CCSD(T)//ωB97X-D3(BJ) predicts that the dissociative attachment process e + CHF2 → F⁻ + CHF in the gas phase (remark: not checked against measurements) has a thermochemical threshold energy at 0 K of 1.41 eV.